First-principles data

Crystal & Case & Theory & Remark & Result \\
\hline
Pca2₁ HfO₂ with Y on 3.12% and Nb on 3.12% of the cation sites & σ = 0, single SQS configuration, Hf₃₀YNbO₆₄ & r2SCAN+rVV10 & - & mean static dielectric constant at fixed strain 21.5; low-frequency dielectric constant along [100], the long axis, at constant strain 19.2; low-frequency dielectric constant along [010], clamped cell 23.4; static dielectric constant along the polar c axis at fixed strain 21.9 \\
m-ZrO₂ (space group P21/c) with substitutional La at 6.25% of cation sites and F at 3.12% of anion sites & σ = 0, single SQS configuration, Zr₃₀La₂O₆₂F₂ & HSE & - & mean static dielectric constant at fixed strain 19.9; lowest principal static dielectric constant at constant strain 17.1; middle principal static relative permittivity at fixed strain 20.4; highest principal component of the static clamped-strain permittivity 22.3 \\
polar orthorhombic (Pca21) ZrO2 with Al on 6.25% of the cation sites, Si on 3.12% of the cation sites and compensating vacancies on 1.56% of the O sites & stress-free, one quasi-random Zr29Al2SiO63 cell & HSE & the polar phase is strongly distorted & mean static dielectric constant at fixed strain 29.3; low-frequency dielectric constant along [100], the long axis, at constant strain 20.2; low-frequency dielectric constant along [010], clamped cell 29.8; static dielectric constant along the polar c axis at fixed strain 38.0 \\
polar orthorhombic (Pca21) ZrO2 with Ga on 6.25% of the cation sites and compensating vacancies on 1.56% of the O sites & (111) film at 0% biaxial strain, one quasi-random Zr30Ga2O63 cell & GGA-PBEsol & not checked against measurements & mean static dielectric constant at fixed strain 29.2; static relative permittivity εr along the film normal at constant strain 30.9; average ion-clamped dielectric constant ε∞ 5.44; low-frequency dielectric constant along [100], the long axis, at constant strain 22.5; low-frequency dielectric constant along [010], clamped cell 29.2; static dielectric constant along the polar c axis at fixed strain 35.9 \\
erbium-doped tetragonal Hf₀.₅Zr₀.₅O₂ (space group P42/nmc) with Er on 6.25% of its cation sites and compensating vacancies on 1.56% of its O sites & polar-phase (001) in-plane lattice, ε∥ = 0%, this phase in its lowest-energy epitaxial orientation, single quasirandom Hf₁₅Zr₁₅Er₂O₆₃ supercell & r2SCAN+rVV10 & this method missed its lab check; the tetragonal cell is distorted, and is tetragonal only on average; linear only in small fields & mean static dielectric constant at fixed strain 40.1; strain-clamped static relative permittivity normal to the film, fourfold axis perpendicular to the film normal 43.8; lowest principal static dielectric constant at constant strain 20.7; middle principal static relative permittivity at fixed strain 38.2; highest principal component of the static clamped-strain permittivity 61.6 \\
anatase TiO2 & (101) film at -2% biaxial strain, space group C2/m, the ideal anatase cell's axes, single domain at 0 K and fixed strain & GGA-PBEsol & the same calculation in r2SCAN+rVV10 missed its lab check & average static dielectric constant 47.5; static εr perpendicular to the film surface 70.2; εa(0) 70.5; static dielectric tensor component εbb 44.5; total (ionic + electronic) dielectric constant in the c direction 27.5 \\
perovskite-type SrTiO₃ co-doped on the Ti sublattice with 1 Al and 1 Nb per 4 formula units & lowest arrangement found, stress-free, space group P4/m, pseudocubic axes a ≤ b ≤ c, single domain at 0 K and fixed strain & DFT-LDA & the same calculation in r2SCAN+rVV10 missed its lab check; functionals disagree over twofold along one direction; omits the quantum motion that keeps real SrTiO3 non-polar & average static dielectric constant 87.4; εa(0) 84.5; static dielectric tensor component εbb 84.5; total (ionic + electronic) dielectric constant in the c direction 93.3 \\
perovskite-type SrTiO₃ co-doped on the Sr sublattice with 1 La and 1 Na per 4 formula units & stress-free P1 cell, most stable ordering found, pseudocubic frame with a ≤ b ≤ c, single-domain state at 0 K, strain held fixed & GGA-PBEsol & the same calculation in r2SCAN+rVV10 missed its lab check; a very soft mode makes the permittivity uncertain along one axis; functionals disagree over twofold along one direction; functionals disagree on how polar it is; the soft mode is very sensitive to the pseudopotentials; the cell is polar, so this may be a frozen ferroelectric's response; omits the quantum motion that keeps real SrTiO3 non-polar & average static dielectric constant 510; εa(0) 235; static dielectric tensor component εbb 1040; total (ionic + electronic) dielectric constant in the c direction 251 \\
tetragonal HfO₂ (P42/nmc) whose O sites are 1.56% vacant, uncompensated & supercell of Hf₃₂O₆₃, σij = 0 for all components & GGA-PBEsol & the same calculation in r2SCAN+rVV10 missed its lab check; functionals disagree widely & mean static dielectric constant at fixed strain 85.4; lowest principal static dielectric constant at constant strain 18.1; middle principal static relative permittivity at fixed strain 115.4; highest principal component of the static clamped-strain permittivity 122.8 \\
Ge-doped m-Hf₀.₅Zr₀.₅O₂ (space group P21/c), 6.25 cat.% Ge, with uncompensated O vacancies at 3.12% of O sites & σ = 0, single SQS configuration, Hf₁₅Zr₁₅Ge₂O₆₂ & DFT-LDA & not checked against measurements & mean static dielectric constant at fixed strain 19.2; average ion-clamped dielectric constant ε∞ 5.29; lowest principal static dielectric constant at constant strain 16.6; middle principal static relative permittivity at fixed strain 19.7; highest principal component of the static clamped-strain permittivity 21.2 \\
tetragonal (P42/nmc) HfO2 with Be on 3.12% of the cation sites and compensating vacancies on 1.56% of the O sites & clamped to the polar phase's (001) plane at 0% biaxial strain, in its own lowest orientation, one quasi-random Hf31BeO63 cell & DFT-LDA & the same calculation in r2SCAN+rVV10 missed its lab check; the tetragonal cell is distorted, and is tetragonal only on average & mean static dielectric constant at fixed strain 32.3; strain-clamped static relative permittivity normal to the film, fourfold axis perpendicular to the film normal 34.3; lowest principal static dielectric constant at constant strain 19.9; middle principal static relative permittivity at fixed strain 34.3; highest principal component of the static clamped-strain permittivity 42.7 \\
Pca2₁ Hf₀.₅Zr₀.₅O₂ with Al on 6.25% and Ta on 6.25% of the cation sites & σ = 0, single SQS configuration, Hf₁₄Zr₁₄Al₂Ta₂O₆₄ & r2SCAN+rVV10 & - & mean static dielectric constant at fixed strain 23.6; low-frequency dielectric constant along [100], the long axis, at constant strain 19.7; low-frequency dielectric constant along [010], clamped cell 25.6; static dielectric constant along the polar c axis at fixed strain 25.6 \\
Ruddlesden-Popper phase Ba₂ZrO₄ & (001) film biaxially strained by -2%, I4/mmm structure, indexed on the parent RP cell with a ≤ b, single domain, clamped at constant strain, 0 K & GGA-PBEsol & not checked against measurements; its symmetry isn't settled & average static dielectric constant 33.2; static εr perpendicular to the film surface 24.6; εa(0) 37.5; static dielectric tensor component εbb 37.5; total (ionic + electronic) dielectric constant in the c direction 24.6 \\
Sn-doped t-ZrO₂ (P42/nmc, 12.5% Sn on cation sites) & σ = 0, single SQS configuration, Zr₂₈Sn₄O₆₄ & r²SCAN & the same calculation in r2SCAN+rVV10 missed its lab check; the tetragonal cell is distorted, and is tetragonal only on average; functionals disagree widely & mean static dielectric constant at fixed strain 111.3; lowest principal static dielectric constant at constant strain 17.9; middle principal static relative permittivity at fixed strain 62.4; highest principal component of the static clamped-strain permittivity 253.8 \\
m-ZrO₂ (space group P21/c) with substitutional Gd at 6.25% and Ti at 3.12% of cation sites plus charge-compensating vacancies at 1.56% of O sites & σ = 0, single SQS configuration, Zr₂₉Gd₂TiO₆₃ & DFT-LDA & - & mean static dielectric constant at fixed strain 19.6; lowest principal static dielectric constant at constant strain 16.6; middle principal static relative permittivity at fixed strain 20.1; highest principal component of the static clamped-strain permittivity 22.0 \\
cerium-doped HfO₂ in the polar Pca2_1 phase, Ce on 6.25% of cation sites & (111) growth plane, +2% biaxial strain, disorder represented by a single quasi-random Hf₃₀Ce₂O₆₄ supercell & DFT-LDA & not checked against measurements & mean static dielectric constant at fixed strain 24.5; static relative permittivity εr along the film normal at constant strain 23.0; average ion-clamped dielectric constant ε∞ 5.33; low-frequency dielectric constant along [100], the long axis, at constant strain 21.3; low-frequency dielectric constant along [010], clamped cell 27.1; static dielectric constant along the polar c axis at fixed strain 25.1 \\
(111)-oriented rock-salt MgO/BeO superlattice & (m, n) = (3, 1) cation planes, relaxed to stress σ = 0, SG C2/m, pc axes a ≤ b ≤ c, single domain, T = 0 K, const. strain & DFT-LDA & not checked against measurements; the rock-salt cell is probably only metastable; r2SCAN+rVV10 misses the rise in permittivity seen in real (Be,Mg)O films & average static dielectric constant 10.6; total (electronic + ionic) out-of-plane dielectric constant 10.5; εa(0) 8.46; static dielectric tensor component εbb 11.7; total (ionic + electronic) dielectric constant in the c direction 11.7 \\
vacancy-compensated Mg-doped Hf₀.₅Zr₀.₅O₂ (monoclinic, P21/c) with 3.12% Mg on cation sites and 1.56% vacancies on O sites & polar-phase (001) in-plane lattice, ε∥ = 0%, this phase in its lowest-energy epitaxial orientation, single quasirandom Zr₁₆Hf₁₅MgO₆₃ supercell & DFT-LDA & not checked against measurements & mean static dielectric constant at fixed strain 18.1; clamped static out-of-plane κ for the long axis along the film normal and the 2-fold axis in the film plane 15.2; average ion-clamped dielectric constant ε∞ 5.09; lowest principal static dielectric constant at constant strain 14.9; middle principal static relative permittivity at fixed strain 19.2; highest principal component of the static clamped-strain permittivity 20.2 \\
m-ZrO₂ (space group P21/c) with substitutional La at 6.25% and Gd at 6.25% of cation sites plus charge-compensating vacancies at 3.12% of O sites & σ = 0, single SQS configuration, Zr₂₈La₂Gd₂O₆₂ & r²SCAN & - & mean static dielectric constant at fixed strain 21.1; lowest principal static dielectric constant at constant strain 18.0; middle principal static relative permittivity at fixed strain 21.8; highest principal component of the static clamped-strain permittivity 23.4 \\
perovskite BaZrO3 with 6 Ca for Ba in 8 formula units & one quasi-random cell, stress-free, space group P42mc, pseudocubic axes a ≤ b ≤ c, single domain at 0 K and fixed strain & DFT-LDA & the same calculation in r2SCAN+rVV10 missed its lab check; the perovskite cell's tilts and polarity may come from its cation order; a very soft mode makes the permittivity uncertain along one axis; the cell is polar, so this may be a frozen ferroelectric's response & average static dielectric constant 66.6; εa(0) 32.1; static dielectric tensor component εbb 83.8; total (ionic + electronic) dielectric constant in the c direction 83.8 \\
Pca2₁ ZrO₂ & (111) epitaxial film, in-plane biaxial strain -3% & r2SCAN+rVV10 & not checked against measurements & mean static dielectric constant at fixed strain 23.7; static relative permittivity εr along the film normal at constant strain 25.4; average ion-clamped dielectric constant ε∞ 5.08; low-frequency dielectric constant along [100], the long axis, at constant strain 19.9; low-frequency dielectric constant along [010], clamped cell 24.2; static dielectric constant along the polar c axis at fixed strain 27.1 \\
Al-doped rutile TiO₂ with 2 Al replacing Ti and 1 O vacancy per 8 formula units & lowest-energy configuration found, (110) film under +1% biaxial strain, space group Cm, ideal rutile axes with a ≤ b, single domain at 0 K and constant strain & GGA-PBEsol & the same calculation in r2SCAN+rVV10 missed its lab check; undoped rutile TiO2 comes out much too soft & average static dielectric constant 63.1; static εr perpendicular to the film surface 32.7; εa(0) 35.3; static dielectric tensor component εbb 35.3; total (ionic + electronic) dielectric constant in the c direction 119 \\
lead-doped tetragonal Hf₀.₅Zr₀.₅O₂ (space group P42/nmc) with Pb on 9.38% of its cation sites and compensating vacancies on 4.69% of its O sites & σ = 0, single SQS configuration, Zr₁₅Hf₁₄Pb₃O₆₁ & r²SCAN & the same calculation in r2SCAN+rVV10 missed its lab check; the tetragonal cell is distorted, and is tetragonal only on average & mean static dielectric constant at fixed strain 29.4; lowest principal static dielectric constant at constant strain 24.6; middle principal static relative permittivity at fixed strain 30.7; highest principal component of the static clamped-strain permittivity 32.8 \\
strontium-doped tetragonal HfO₂ (space group P42/nmc) with Sr on 3.12% of its cation sites and compensating vacancies on 1.56% of its O sites & polar-phase (001) in-plane lattice, ε∥ = -3%, this phase in its lowest-energy epitaxial orientation, single quasirandom Hf₃₁SrO₆₃ supercell & DFT-LDA & the same calculation in r2SCAN+rVV10 missed its lab check; the tetragonal cell is distorted, and is tetragonal only on average & mean static dielectric constant at fixed strain 30.5; out-of-plane static dielectric constant at fixed strain, with the fourfold axis along the film normal 34.7; lowest principal static dielectric constant at constant strain 23.1; middle principal static relative permittivity at fixed strain 30.9; highest principal component of the static clamped-strain permittivity 37.4 \\
NaCl-type MgO with 2 Be substituted for Mg per 16 formula units & one quasi-random cell, (001) film clamped to the lattice of VN, space group P1, pseudocubic axes a ≤ b, single domain at 0 K and fixed strain & GGA-PBEsol & the same calculation in r2SCAN+rVV10 missed its lab check; r2SCAN+rVV10 misses the rise in permittivity seen in real (Be,Mg)O films & average static dielectric constant 11.0; static εr perpendicular to the film surface 13.2; εa(0) 9.04; static dielectric tensor component εbb 10.8; total (ionic + electronic) dielectric constant in the c direction 13.2 \\
polar orthorhombic (Pca21) HfO2 with Y on 6.25% of the cation sites and compensating vacancies on 1.56% of the O sites & (111) film at +2% biaxial strain, one quasi-random Hf30Y2O63 cell & DFT-LDA & not checked against measurements & mean static dielectric constant at fixed strain 24.0; static relative permittivity εr along the film normal at constant strain 22.7; average ion-clamped dielectric constant ε∞ 5.07; low-frequency dielectric constant along [100], the long axis, at constant strain 20.4; low-frequency dielectric constant along [010], clamped cell 25.6; static dielectric constant along the polar c axis at fixed strain 26.0 \\
lithium-doped tetragonal ZrO₂ (space group P42/nmc) with Li on 6.25% of its cation sites and compensating vacancies on 4.69% of its O sites & σ = 0, single SQS configuration, Zr₃₀Li₂O₆₁ & HSE & the same calculation in r2SCAN+rVV10 missed its lab check; the tetragonal cell is distorted, and is tetragonal only on average; linear only in small fields & mean static dielectric constant at fixed strain 30.5; lowest principal static dielectric constant at constant strain 24.6; middle principal static relative permittivity at fixed strain 28.5; highest principal component of the static clamped-strain permittivity 38.4 \\
GdScO₃ perovskite & single-domain (001) film, 0% biaxial epitaxial strain, Pnma, apc ≤ bpc, at 0 K and constant strain & GGA-PBEsol & not checked against measurements; functionals give different space groups & average static dielectric constant 25.7; static εr perpendicular to the film surface 24.4; εa(0) 24.2; static dielectric tensor component εbb 28.5; total (ionic + electronic) dielectric constant in the c direction 24.3 \\
vacancy-compensated Sr-doped Hf₀.₅Zr₀.₅O₂ (monoclinic, P21/c) with 3.12% Sr on cation sites and 1.56% vacancies on O sites & polar-phase (001) in-plane lattice, ε∥ = +3%, this phase in its lowest-energy epitaxial orientation, single quasirandom Zr₁₆Hf₁₅SrO₆₃ supercell & DFT-LDA & not checked against measurements & mean static dielectric constant at fixed strain 18.9; static out-of-plane κ at fixed strain, long and twofold axes in the film plane 20.7; average ion-clamped dielectric constant ε∞ 5.06; lowest principal static dielectric constant at constant strain 16.1; middle principal static relative permittivity at fixed strain 19.7; highest principal component of the static clamped-strain permittivity 20.8 \\
rutile TiO₂/HfO₂ (100) superlattice & 1 and 1 cation planes in turn, stress-free, space group Cmm2, the ideal rutile cell's axes, single domain at 0 K and fixed strain & r2SCAN+rVV10 with PBEsol's Born charges and ε∞ & this method missed its lab check; the cell is polar, so this may be a frozen ferroelectric's response; undoped rutile TiO2 comes out much too soft & average static dielectric constant 34.2; total (electronic + ionic) out-of-plane dielectric constant 36.2; εa(0) 36.2; static dielectric tensor component εbb 36.2; total (ionic + electronic) dielectric constant in the c direction 30.3 \\
P21/c HfO₂ doped with 75% Zr on cation sites, the dopants filling adjacent cation planes in turn perpendicular to the b axis of the polar phase & supercell of Zr₂₄Hf₈O₆₄, σij = 0 for all components & GGA-PBEsol & - & mean static dielectric constant at fixed strain 20.0; lowest principal static dielectric constant at constant strain 16.4; middle principal static relative permittivity at fixed strain 20.8; highest principal component of the static clamped-strain permittivity 22.9 \\
lanthanum-doped monoclinic HfO₂, S.G. P21/c, 6.25% cation-site doping, O-site vacancies 1.56% compensating and 3.12% uncompensated & σ = 0, single SQS configuration, Hf₃₀La₂O₆₁ & r2SCAN+rVV10 & not checked against measurements & mean static dielectric constant at fixed strain 18.6; average ion-clamped dielectric constant ε∞ 5.13; lowest principal static dielectric constant at constant strain 15.3; middle principal static relative permittivity at fixed strain 19.2; highest principal component of the static clamped-strain permittivity 21.3 \\